[PBEsol+D3(BJ)] Hg2TeBr3 (space group P2_1/c), point defect Li_i[0], 24-atom cell: net spin magnetic moment per cell = 1 μ_B, highest spin magnetic moment among all atomic sites = 0.432 μ_B
[r2SCAN meta-GGA] BeHgZn2S4 (space group R3m): atomic volume = 19.7 A^3/atom
[HSE06 hybrid DFT] ZnAl2O4 spinel (space group Fd-3m), point defect Se_O, 1 in 16: substitution energy = 6.37 eV
[r²SCAN+D3(BJ)] ScAlCl6 (space group R3), sheet, 2 layers: cleavage energy E_cl = 0.19 J m-2
[HSE12s] PdAu (space group Pmma): density of states within about 0.4 eV of the Fermi energy = 0.401 states/eV per atom
[HISS+SOC] (010)-oriented In4AlP2Sb3 surface (space group Imm2), 4.4 Å film: conduction band minimum below the vacuum level = 3.76 eV
[r2SCAN meta-GGA] Mg2Pt4AlSi3 (space group P-4m2), neutral Pt vacancy (site 1 of 3), 40-atom cell, from the pure elements: defect formation enthalpy ΔH_f = 1.80 eV
[TASK] LaAu, (001) film, about 9 Å thick, with Ag for the outermost Au: density of states within about 0.2 eV of the Fermi energy = 0.894 states/eV per atom
[r2SCAN meta-GGA] Mg3Pd2AuGa3 (space group P-62m), point defect Cu_Mg, 1 in 9 (remark: doubtful): substitution energy = 1.10 eV
[r²SCAN+SOC] (001)-oriented LaRh4Sn6 surface (space group I-42m), 14.4 Å film: work function = 4.73 eV
[MS1] Ca4Pt2Pd (space group R-3m): density of states within about 0.2 eV of the Fermi energy = 0.312 states/eV per atom
[DFT (PBEsol)] Ta3B2 (space group P4/mbm), (101) surface, 7.2 Å film: work function = 3.94 eV